DFT results

Crystal	Space group	Case	Method	Result	experimental value
PbCdSe2	Pmn21, orthorhombic	-	PET-MAD-S 1.6 (machine-learned potential)	softest optical mode frequency at q = 0 (negative if unstable) 29.06 1/cm	-
Ga7N3As3Sb	R3m	-	MACE-MPA-0 (machine-learned potential)	softest optical mode frequency at q = 0 (negative if unstable) 27.48 1/cm	-
ordered WSe0.5Te1.5	P3m1, trigonal	-	DFT (LDA)	softest optical mode frequency at q = 0 (negative if unstable) 28.48 1/cm	-
SnSeO4	Pnma, orthorhombic	-	DFT (PBEsol)	softest optical mode frequency at q = 0 (negative if unstable) 12.24 1/cm	-
Cd2AsBr	P3m1, trigonal	-	DFT (PBE)	softest optical mode frequency at q = 0 (negative if unstable) 31.12 1/cm	-
ordered Mg0.8Cd0.2O	Immm, orthorhombic	at 2 GPa	DFT (PBEsol)	softest optical mode frequency at q = 0 (negative if unstable) 106.6 1/cm	-
InGa5Al2P8	Cm	-	PET-MAD-S 1.6 (machine-learned potential)	softest optical mode frequency at q = 0 (negative if unstable) 57.10 1/cm	-
TiTaC2	Pmmn, orthorhombic	+4.5% shear strain between [001] and [100]	DFT (r2SCAN)	softest optical mode frequency at q = 0 (negative if unstable) 111.3 1/cm	-
zincblende SiC	-	-3% biaxial strain in the (001) plane	DFT (PBE)	softest optical mode frequency at q = 0 (negative if unstable) 805.2 1/cm	-
AuIn	P4/mmm, tetragonal	+2% uniaxial strain along [001]	DFT (PBE)	softest optical mode frequency at q = 0 (negative if unstable) 51.21 1/cm	-
RuCuAl4	P4/nmm, tetragonal	+1% biaxial strain in the (001) plane	PET-OMat-S (machine-learned potential)	softest optical mode frequency at q = 0 (negative if unstable) -27.23 1/cm	-
ordered In0.5Al0.5N	P3m1, trigonal	-	DFT (PBEsol)	softest optical mode frequency at q = 0 (negative if unstable) 142.7 1/cm	-
AlB2-type YB2	P6/mmm, hexagonal	-1% uniaxial strain along [11-20]	DFT (PBEsol)	softest optical mode frequency at q = 0 (negative if unstable) 356.0 1/cm	-
Al4PN3	P-43m, cubic	on the lattice of Ga4PN3	PET-MAD-S 1.6 (machine-learned potential)	softest optical mode frequency at q = 0 (negative if unstable) 266.6 1/cm	-
Sr2SnRuO6	P4/mmm, tetragonal	-	SevenNet-l3i5 (machine-learned potential)	softest optical mode frequency at q = 0 (negative if unstable) -168.0 1/cm	-
W3CP2	R32, rhombohedral	-	DFT (PBEsol)	softest optical mode frequency at q = 0 (negative if unstable) 125.4 1/cm	-
Ba2AlTaO6	Fm-3m	-	DFT (PBE)	softest optical mode frequency at q = 0 (negative if unstable) 139.3 1/cm	-
gamma TiAl	-	-2.4% biaxial strain in the (100) plane	DFT (PBEsol)	softest optical mode frequency at q = 0 (negative if unstable) 285.7 1/cm	-
half-Heusler YPtSb	-	-	DFT (PBEsol)	softest optical mode frequency at q = 0 (negative if unstable) 131.9 1/cm	-
Li4Rh2HgPb	R3m	-	MACE-MPA-0 (machine-learned potential)	softest optical mode frequency at q = 0 (negative if unstable) 43.44 1/cm	-
w-BN	-	-	PBE+D3(BJ)	softest optical mode frequency at q = 0 (negative if unstable) 473.3 1/cm; mean electronic dielectric constant ε∞ 4.607	BN (phase not stated): electronic permittivity = 4.5
Co2HfSi2	I4/mmm, tetragonal	+2.4% uniaxial strain along [001]	DFT (PBEsol)	softest optical mode frequency at q = 0 (negative if unstable) 138.3 1/cm	-
GeZrTiO6	P3m1, trigonal	-	SevenNet-0 (machine-learned potential)	softest optical mode frequency at q = 0 (negative if unstable) -104.1 1/cm	-
Mg2SnTiO6	P4/mmm, tetragonal	-	rigid-ion Morse (force field)	softest optical mode frequency at q = 0 (negative if unstable) -178.6 1/cm	-